DFT results

r2SCAN+rVV10 predicts that monoclinic Br1 Cl1 (P21/c) has a computed band gap of 1.5 eV.
DFT (LDA) predicts that rhombohedral P4 S3 (R-3m) has a computed band gap of 0.0 eV.
MS-PBEl gives Rb2AgP (Cmcm) a volume of 33 Å³/atom.
DFT (LDA) gives 3R-MoSe2 ([0001] axis strained uniaxially by -1%) a mean electron effective mass of 0.56 m_e. Measurements on MoSe2 (P63/mmc) find an electron mass of 0.8 m_e (monolayer).
PET-OMat-S (machine-learned potential) predicts that La2Ru2SnSi (P4mm) has an elastic constant C44 of 9.95 GPa and a Poisson's ratio (Hill average) of 0.312.
DFT-HSE06 predicts that tetragonal barium indium oxide (Ba3In2O6) (I4/mmm) ([100] axis strained by +1.5%, remaining dimensions unchanged) has a computed smallest direct gap of 2.730 eV.
DFT-r2SCAN gives orthorhombic lead zinc telluride (Pb2ZnTe3) (Immm) a density of 7.682 g/cm³, a mean distance to the nearest neighbour of 3.010 Å, a lattice constant a of 4.339 Å, a lattice constant b of 6.431 Å, a lattice constant c of 13.36 Å and a mean distance from the Pb site to its 6 nearest neighbours of 3.233 Å.
DFT-PBEsol gives InAl5SbAs5 (P3m1) an onset of strong absorption (10 per μm) of 2.404 eV, a reflectance at 589 nm of 36.19 %, a refractive index at 589 nm of 4.002, an extinction coefficient at 589 nm of 0.257, a refractive index at 193 nm of 1.048 and an extinction coefficient at 193 nm of 2.502.
DFT-PBEsol gives Eu2Co3RuSi4 (C222) (+2% uniaxial strain along [010]) a lattice constant a of 5.547 Å, a lattice constant b of 10.07 Å, a lattice constant c of 5.548 Å, a density of 7.439 g/cm³, a mean distance to the nearest neighbour of 2.422 Å and a shortest distance from Ru to its first shell of neighbours of 2.323 Å.
DFT-PBEsol predicts that orthorhombic intermetallic RuIrCu2Al2 (Fmm2) has an elastic Debye temperature of 244.5 K.
PET-OMat-S (machine-learned potential) predicts that tetragonal intermetallic Sc4TiCd5 (P4/mmm) (-1% equibiaxial strain in (110)) has an energy relative to the unstrained cell of 2.084 meV/atom and a mean in-plane stress, positive in tension of -1.571 GPa.
r2SCAN+D3(BJ) gives 1T-TiS2 (shear strain of +1.5% between the [1-100] and [11-20] directions) (remark: doubtful: the gap is so narrow that the bands may be crossed or inverted) a computed smallest direct gap of 0.548 eV.